## β-Si3N4(0001) with respective NH2 and NH surface densities of 6.0 and 6.0 nm⁻², reaction N-H* + B(NMe2)3 → N-B(NMe2)2* + HNMe2 (first ligand exchange), A_cell = 1.50 nm²
HSE06-D3(BJ)//r2SCAN+rVV10 results
remark: r2SCAN+rVV10 missed its lab check on barriers
activation barrier (from the adsorbed state): 2.12 eV
transition-state energy (relative to the separated reactants): 1.34 eV
reverse barrier (from the adsorbed products): 1.81 eV
overall barrier (largest rise from any state to a later one, desorption included): 2.12 eV

## hydroxylated m-HfO2(-111) slab carrying 2.3 terminal OH and 2.3 bridging OH groups per square nanometre, reaction O-H* + SnCl4 → O-SnCl3* + HCl (first ligand exchange), A_cell = 1.31 nm²
HSE06-D3(BJ)//r2SCAN+rVV10 results
remark: r2SCAN+rVV10 missed its lab check on barriers; a lower path may exist
activation barrier (from the adsorbed state): 1.17 eV
transition-state energy (relative to the separated reactants): -1.00 eV
reverse barrier (from an intermediate): 1.44 eV
overall barrier (largest rise from any state to a later one, desorption included): 1.48 eV

## H-terminated Si(111) (one H per surface Si atom), etch step I2(g) → I (on a further Si) + I (on a further Si), with the surface's Si-Si parted, and Si-H formed (the first reaction of I2 near the Si-Si back bond of (*Si)3SiI), A_cell = 1.15 nm²
RPBE//r2SCAN+rVV10 results
remark: r2SCAN+rVV10 missed its lab check on barriers; another bond may react more easily
activation barrier (from the adsorbed state): 1.50 eV
transition-state energy (relative to the separated reactants): 1.51 eV
reverse barrier: 0.26 eV
overall barrier (largest rise from any state to a later one): 1.51 eV

## F-covered α-cristobalite SiO2(101), 4.9 F per nm², ligand transfer F* + CH3COOH → CH3COO* + HF, which hands CH3COO to a top Si atom (originally bonded to 3 O and 1 F), 1.63 nm² slab cell
HSE06-D3(BJ)//r2SCAN+rVV10 results
remark: r2SCAN+rVV10 missed its lab check on barriers
activation barrier (from the adsorbed state): 0.98 eV
transition-state energy (relative to the separated reactants): 0.50 eV
reverse barrier (from the adsorbed products): 0.52 eV
overall barrier (largest rise from any state to a later one, desorption included): 0.98 eV

## otherwise H-covered InN(0001), reaction NH3(g) + Cl* → NH2* + HCl(g) (exchange with a surface group; the molecule's H atom bonds to the surface group's Cl atom, and the rest of the molecule stays on the surface) at a surface In atom, H on three top atoms in four, a neighbouring In bears H, 1.30 nm² cell
ωB97M-V//r2SCAN+rVV10 results
remark: not checked against measurements; a lower path may exist; no saddle was found
activation barrier (from the adsorbed state): 2.65 eV

## clean (-111)-oriented slab of monoclinic ZrO2, ligand transfer O* + BF3 → O-BF2* + F*, which hands F to a top Zr atom (originally bonded to 6 O), 1.33 nm² slab cell
ωB97M-V//r2SCAN+rVV10 results
remark: not checked against measurements; a higher saddle may lie on the way; the ligand ends on another atom; the saddle covers only a later part of the step
activation barrier (from the adsorbed state): 0.28 eV
transition-state energy (relative to the separated reactants): -2.26 eV

## clean β2(2×4) reconstruction of InAs(001), reaction AsH2C(CH3)3(g) → AsHC(CH3)3* + H* (dissociative adsorption) at the two atoms of one dimer (bare As and bare As), topmost dimer, cell area 2.96 nm²
rev-vdW-DF2//r2SCAN+rVV10 results
remark: r2SCAN+rVV10 missed its lab check on barriers; the adsorbed state is at another site
activation barrier (from the adsorbed state): 1.34 eV

## otherwise clean AlSb(110) surface, reaction AsH3(g) + Cl* → AsH2* + HCl(g) (exchange with a surface group; the molecule's H atom bonds to the surface group's Cl atom, and the rest of the molecule stays on the surface) at a surface Al atom, next to an H-covered Sb atom, in-plane cell area 1.61 nm²
RPBE//r2SCAN+rVV10 results
remark: not checked against measurements; a lower path may exist; no saddle was found; the barrier may be largely the molecule's release from another site
activation barrier (from the adsorbed state): 1.56 eV